Within r2SCAN ΔSCF, a Sn–C defect pair (Sn_C–Cᵢ) in C (space group Fd-3m) (charge -2, atom: Sn with 6 C at 1.91 to 2.46 Å, part of the defect) (remark: such values missed their lab check, which had only other elements; one k-point can split like atoms by about 0.3 eV) is found to have a Sn 3d BE shift referenced to the tin-on-carbon defect with charge 0 of -2.53 eV, a Sn 3d BE shift due to initial-state effects, relative to the Sn-on-C defect at q = 0 of -2.48 eV and a Sn 3d XPS shift due to final-state effects (referenced to tin substituting for carbon in the 0 charge state) of -0.05 eV.

A Sn–Ta defect pair (SnHf–TaHf) in monoclinic HfO₂ (charge -1, atom: Sn with 7 O at 2.12 to 2.58 Å, part of the defect) was studied in HSE06 ΔSCF on r2SCAN geometries (remark: such values missed their lab check, which had only other elements), where its Sn 3d BE shift referenced to the tin-on-hafnium defect with charge 0 equals -2.23 eV.